Calculated properties

[PBEsol at r2SCAN's lattice] 4H-silicon carbide, (Va_Si + H_i) complex, 4H polytype, charge -3, Cs symmetry (remark: further local modes may be missing): d(H–C) at the defect = 1.120 Å